Calculated properties

## rhombohedral Be₂N₅H₃B₄F₄ (R3, rhombohedral)
HSE06 hybrid DFT results
valence band complexity factor Nv*K* from HSE06: 7.1
smallest principal hole effective mass (HSE06): 0.64 m0
minimum same-k energy spacing between the topmost valence band and the next near the valence band maximum in HSE06: 2.56 eV
assured valence-band Fermi surface complexity factor Nv*K* from HSE06: 7.1
assured DOS mass md* for holes from HSE06: 3.53 m0

## rhombohedral Si₄BC₄P (R3m, rhombohedral)
HSE06 hybrid DFT results
valence band complexity factor Nv*K* from HSE06: 2.7
smallest principal hole effective mass (HSE06): 0.47 m0
minimum same-k energy spacing between the topmost valence band and the next near the valence band maximum in HSE06: 0.03 eV
assured valence-band Fermi surface complexity factor Nv*K* from HSE06: 2.7
assured DOS mass md* for holes from HSE06: 1.37 m0

## rhombohedral BaTl₂Te₂ (R3̄m, rhombohedral)
HSE06 hybrid DFT results
valence band complexity factor Nv*K* from HSE06: 1.0
smallest principal hole effective mass (HSE06): 0.25 m0
mh* in the heaviest direction (HSE06): 0.61 m0
minimum same-k energy spacing between the topmost valence band and the next near the valence band maximum in HSE06: 0.77 eV
assured valence-band Fermi surface complexity factor Nv*K* from HSE06: 1.0
assured DOS mass md* for holes from HSE06: 0.31 m0

## orthorhombic InY₂N₃ (Immm, orthorhombic)
HSE06 hybrid DFT results
valence band complexity factor Nv*K* from HSE06: 5.2
smallest principal hole effective mass (HSE06): 0.48 m0
mh* in the heaviest direction (HSE06): 1.04 m0
minimum same-k energy spacing between the topmost valence band and the next near the valence band maximum in HSE06: 0.04 eV
assured valence-band Fermi surface complexity factor Nv*K* from HSE06: 2.0
assured DOS mass md* for holes from HSE06: 1.07 m0

## monoclinic ordered GeTe₀.₇₅Se₀.₂₅ (P2/c, monoclinic)
HSE06 hybrid DFT results
valence band complexity factor Nv*K* from HSE06: 2.7
smallest principal hole effective mass (HSE06): 0.06 m0
mh* in the heaviest direction (HSE06): 0.36 m0
minimum same-k energy spacing between the topmost valence band and the next near the valence band maximum in HSE06: 0.04 eV
assured valence-band Fermi surface complexity factor Nv*K* from HSE06: 2.7
assured DOS mass md* for holes from HSE06: 0.19 m0

## 24R-SiC (R3m)
HSE06 hybrid DFT results
valence band complexity factor Nv*K* from HSE06: 2.1
smallest principal hole effective mass (HSE06): 1.13 m0
mh* in the heaviest direction (HSE06): 1.72 m0
minimum same-k energy spacing between the topmost valence band and the next near the valence band maximum in HSE06: 0.01 eV
assured valence-band Fermi surface complexity factor Nv*K* from HSE06: 2.1
assured DOS mass md* for holes from HSE06: 2.08 m0

## trigonal WAs₂Te₂ (P3m1, trigonal)
HSE06 hybrid DFT results
valence band complexity factor Nv*K* from HSE06: 1.9
smallest principal hole effective mass (HSE06): 0.32 m0
mh* in the heaviest direction (HSE06): 13.35 m0
minimum same-k energy spacing between the topmost valence band and the next near the valence band maximum in HSE06: 0.68 eV
assured valence-band Fermi surface complexity factor Nv*K* from HSE06: 1.9
assured DOS mass md* for holes from HSE06: 0.73 m0

## rhombohedral BaSn₂O₆H₆ (R3̄, rhombohedral)
HSE06 hybrid DFT results
valence band complexity factor Nv*K* from HSE06: 1.0
smallest principal hole effective mass (HSE06): 0.93 m0
mh* in the heaviest direction (HSE06): 1.50 m0
minimum same-k energy spacing between the topmost valence band and the next near the valence band maximum in HSE06: 1.99 eV
assured valence-band Fermi surface complexity factor Nv*K* from HSE06: 1.0
assured DOS mass md* for holes from HSE06: 1.03 m0